Calculated properties

Formula, Case, Functional, Remark, Quadrupole coupling C_Q of ¹⁷O [MHz]
low-density amorphous structure of InGaZnO4 at 5.24 grams per cubic centimetre, "O atom (bonded to 1 In and 3 Zn; 3.61 Å from the defect) at interstitial H (charge -1; as a hydroxyl; nearest metals Ga at 2.4 Å, Zn at 2.5 Å, Ga at 3.1 Å, Ga at 3.6 Å and Zn at 3.6 Å)", HSE06 on r2SCAN geometries, "such values missed their lab check; a learned potential made the glass; it may ionize in a larger cell; metals trap two of the electrons, and in HSE06 such forms are almost never as stable as charge +1; includes a lasting rearrangement of the glass", -3.45